When MgHf2O5 [No. 63] is calculated with r2SCAN (remark: doubtful), the me* is 0.51 mₑ.
When Ba4Ni4SiGe7 [No. 8] is calculated with N12, the near-Fermi-level density of states (DOS, window half-width ≈ 0.4 eV) is 0.614 states/eV per atom.